Simulation summary

When In5Ga2AlN8 [P3m1] is calculated with GFN1-xTB (tight binding), the volume per atom is 15.5 Å³/atom. We ran MACE-MPA-0 (machine-learned potential) on Y2Au3Si [Pmm2] (+1% (100) biaxial strain) and found that its volume per atom is 21.5 Å³/atom. We ran PBEsol on Fe6In2SnPb3 [Imm2] (under 9 GPa pressure) (remark: not the ground state) and found that its volume per atom is 16.8 Å³/atom. We ran SevenNet-0 (machine-learned potential) on GaGdO3 [Cmcm] and found that its volume per atom is 11.4 Å³/atom. We ran rev-vdW-DF2 on Sc6S2Se2Te5 [C2/m] (under 0.5 GPa pressure) and found that its volume per atom is 26.4 Å³/atom. When SrHfSe3 [I4/mcm] is calculated with r2SCAN, the volume per atom is 26.8 Å³/atom. We ran PET-MAD-S 1.6 (machine-learned potential) on Si4CSn3 [Pmm2] (-2% (001) biaxial strain) and found that its volume per atom is 21.5 Å³/atom. We ran MACE-MPA-0+D3(BJ) (machine-learned potential) on Ga2Al2BAs5 [Cm] (Cm site ordering, fraction of unlike pairs = 58%) and found that its volume per atom is 20.9 Å³/atom.